First-principles data

bare, unpassivated (-111) surface of the monoclinic polymorph of HfO$_{2}$, surface Hf atom (bonded to 6 O, and to 2 F of the adsorbate; 1.3 Å below the adsorbate-free surface's top heavy atom) beside the adsorbed product of the step MoF6 → MoF5* + F*, coverage = 0.76/nm2 by HSE06 ΔSCF on r²SCAN+rVV10 geometries (remark: its lab check passed, but had no case like this; its calibration, in a metal, may not carry over; the product may have lower forms; less sure for a transition metal in a compound) => Hf 4f7/2 core-level binding energy (CLBE, from the surface's pre-adsorption vacuum level, aligned to one measured peak) 21.84 eV